{"formula": "tetragonal La4SnPbGe4", "sg": "P4/m", "xc": "GGA-PBEsol", "density of states within about 0.4 eV of the Fermi level [states/eV per atom]": 0.453, "energy of mixing from La2SnGe2 and La2PbGe2 in the P4/mbm structure [meV/atom]": 1.401}
{"formula": "MgHgSe2", "sg": "P21/m", "case": "neutral Hg interstitial, 32-atom cell", "xc": "r²SCAN", "largest shift of a host atom [Å]": 1.337}
{"formula": "rhombohedral Sc4HfAl2", "sg": "R-3m", "xc": "r2SCAN+SOC", "remark": "doubtful: it includes the strain energy of another functional's geometry", "energy of formation [eV per atom]": -0.26}
{"formula": "tetragonal Ca3La4(101) surface", "sg": "I4/mmm", "case": "11.1 Å slab", "xc": "SOGGA", "calculated band gap [eV]": 0.00}
{"formula": "CuAlSTe", "sg": "Cc", "case": "Bi substituting for Te, 1 in 8", "xc": "TASK", "calculated widest gap near the Fermi level [eV]": 1.623, "calculated gap between filled and empty levels [eV]": 0.463}
{"formula": "hexagonal ZrNb3N4", "sg": "P-6m2", "case": "substitutional boron on the nitrogen site (B_N) (next to 6 Nb), site fraction 1/16", "xc": "GGA-PBEsol", "substitution energy [eV]": 1.90}
{"formula": "Y2CuGe6", "sg": "Amm2", "case": "(010) surface, 4.0 Å film", "xc": "GGA-PBEsol", "density of states within about 0.2 eV of the Fermi level [states/eV per atom]": 0.489}
{"formula": "tetragonal YCo2Si2(100) surface", "sg": "I4/mmm", "case": "5.7 Å slab", "xc": "r²SCAN", "surface energy [J/m²]": 2.35}